SiO2/Si(001) system with nitrogen incorporation, O atom (bonded to 2 Si at 1.60 to 1.68 Å with an angle of 153°; 2.5 Å from the defect's centre; 0.3 Å into the amorphous SiO2 from the interface) at a regular Si-Si bond with added H (charge -1; 1.2 Å into the Si from the interface) in a stack by HSE06 (remark: one small model of the interface; atoms move off their sites) -> IAO partial charge on O in the ground state -0.90 e
HfO2/SiO2 (IL)/Si(001), O atom (bonded to 1 Si at 1.56 Å and 1 Hf at 2.01 Å with an angle of 126°; 0.1 Å into the amorphous HfO2 from the SiO2/HfO2 interface nearest the channel's upper face) in a stack by HSE06 (remark: one small model of the interface) -> IAO partial charge on O in the ground state -0.86 e